α-quartz germanium(IV) oxide (P3121, no. 152), interstitial H atom complexed with an interstitial H atom (H_i–H_i), q = 0, point group C2 by HSE06 at r2SCAN's lattice -> bond length r(H–H) in the defect center 0.738 angstrom